Simulation summary

| formula | space group | functional | result |
|---|---|---|---|
| tetragonal Ag₃Ni₂F₇ | I4/mmm, tetragonal | r2SCAN+U | mean atomic volume 13 Å^3/atom |
| orthorhombic Zr₂Mn₅B₄ | Fmmm, orthorhombic | r2SCAN | net spin moment 0.0 μB per atom |
| rhombohedral CsBiIn₂Br₆ | R3, rhombohedral | HSE06 | calculated direct gap Eg^dir 2.31 eV; calculated band gap including spin-orbit coupling 1.35 eV; calculated minimum vertical band gap in the presence of SOC 1.48 eV |
| tetragonal Na₄SnSe₄ | P4̄2₁c, tetragonal | r2SCAN+rVV10 | electric field gradient (EFG) Vzz at selenium nuclei 32.2 ×10²¹ V/m²; asymmetry parameter of the electric field gradient at Se 0.15 |
| orthorhombic Zr₃GeB | Cmcm, orthorhombic | r2SCAN | average QTAIM atomic volume of Zr 16.0 Å³; average QTAIM atomic volume of Ge 26.1 Å³; average QTAIM atomic volume of B 17.5 Å³ |
| rhombohedral SrSc₂Pt₉ | R3̄m, rhombohedral | r2SCAN | absolute value of eQV_zz/h at the scandium nucleus 1.27 MHz; max. NQR freq. (Sc) 0.273 MHz |
| Cs2Sc2US6 | C2/m | r2SCAN+rVV10 | mh* along b 6.5 mₑ; hole effective mass at 2° from the a axis 9.5 mₑ |
| orthorhombic YPdPtAg | Pmmm, orthorhombic | r2SCAN | elastic constant C44 53.0 GPa; elastic constant C55 38.5 GPa; elastic constant C66 79.2 GPa |
| tetragonal Y₅In₂As | I4/mcm, tetragonal | r2SCAN | average QTAIM atomic volume of Y 20.0 Å³; average QTAIM atomic volume of In 38.3 Å³; average QTAIM atomic volume of As 38.7 Å³ |
| tetragonal ordered CaGa₀.₈Al₀.₂ | P4/mmm, tetragonal | r2SCAN | Ga 4s PDOS per atom integrated over occupied states 1.6; gallium 4s band centre (filled states only, Fermi level at zero) -5.87 eV; Ga 4p PDOS per atom integrated over occupied states 2.7; gallium 4p band centre (filled states only, Fermi level at zero) -1.47 eV; Al 3p PDOS per atom integrated over occupied states 2.7; aluminum 3p band centre (filled states only, Fermi level at zero) -1.52 eV |
| Pu(HPO3)2 | P-3m1 | r2SCAN+rVV10 | electron DOS effective mass 29 mₑ; 300 K effective density of conduction-band states NC 3.8e+21 per cm³; CB1–CB2 separation within the CBM spin channel 0.18 eV; hole density-of-states effective mass 38 mₑ; Nv at room temperature 6e+21 per cm³; ΔE to next VB (same spin) 0.00 eV |
| orthorhombic Ni₄PdPt₅ | Pmmm, orthorhombic | r2SCAN | magnitude of the spin contribution to the nickel magnetic moment in the presence of SOC 0.96 μB; magnitude of the spin contribution to the palladium magnetic moment in the presence of SOC 0.19 μB; magnitude of the spin contribution to the platinum magnetic moment in the presence of SOC 0.37 μB; total spin magnetic moment with spin-orbit coupling 5.52 μB per formula unit |